DFT results

[r2SCAN] orthorhombic SrTi5O11 (Pnma, No. 62): E_f = -3.36 eV atom⁻¹